{"formula": "Si", "case": "Ga–Li complex (Ga_Si–Li_i), most favourable atomic arrangement for each defect charge", "xc": "DD-r²SCAN", "relaxation volume in charge state 0 [Å³]": 8.4, "strain derivative of the formation energy in charge state 0 under tensile biaxial strain in the (001) plane [meV/%]": -66, "strain derivative of the defect formation energy for uniaxial stress along [110] (tensile strain positive), charge state 0, minimum over defect orientations [meV/%]": -33, "dE_f/dε for uniaxial stress ∥ [110] (ε > 0 in tension, q = 0, max. over orientations) [meV/%]": -28}
{"formula": "3C-SiC", "case": "Mg interstitial defect (Mg_i), at the energy minimum of the migration path", "xc": "PBEsol", "remark": "not checked against measurements", "relaxation volume for q = +2, EF at the VBM [Å³]": 13.6, "trace of the relaxation volume tensor for q = +2, EF at the CBM [Å³]": 12.3}
{"formula": "monoclinic HfO2", "sg": "P21/c", "case": "Mg on Hf's site next to interstitial H, in its lowest form at each charge", "xc": "HSE06", "remark": "not checked against measurements", "relaxation volume for q = -1, EF at the VBM [Å³]": 1.1, "trace of the relaxation volume tensor for q = -1, EF at the CBM [Å³]": 1.0, "strain derivative of the defect formation energy, dE_f/dε, for biaxial tension in the (001) plane, q = -1, EF at the VBM [meV/%]": -38, "formation energy strain slope, uniaxial tension ∥ [100], q = -1, EF − E_VBM = 0 [meV/%]": -63}
{"formula": "AlN", "case": "C–Li complex (CN–LiAl), most favourable atomic arrangement for each defect charge", "xc": "HSE06", "remark": "not checked against measurements", "relaxation volume for q = -1, EF at the VBM [Å³]": 6.5, "trace of the relaxation volume tensor for q = -1, EF at the CBM [Å³]": -0.5, "strain derivative of the defect formation energy, dE_f/dε, for biaxial tension in the (001) plane, q = -1, EF at the VBM [meV/%]": -346, "formation energy strain slope, uniaxial tension ∥ [100], q = -1, EF − E_VBM = 0 [meV/%]": -123}